DFT results

r²SCAN+rVV10 gives a shorted capacitor of polar (Pca21) HfO2 (111) between Ru(0001) electrodes (6 cation planes thick, hcp Ru strained to fit the film, abrupt single-domain model, polarization counted from cubic fluorite, polarized from bottom to top, with one O vacancy just above cation plane 5 from the bottom (by its place in the cubic fluorite), on a site that is fourfold in the bulk, one per 45 Å², neutral cell, planes counted from the interface that the polarization points away from) (remark: not checked against measurements) a LDOS at EF (cation plane 1) of 0.12 per eV per cation, a LDOS at EF (cation plane 2) of 0.0058 per eV per cation, a LDOS at EF (cation plane 3) of 0.00034 per eV per cation, a LDOS at EF (cation plane 4) of 0.00069 per eV per cation, a LDOS at EF (cation plane 5) of 0.0087 per eV per cation and a LDOS at EF (cation plane 6) of 0.19 per eV per cation.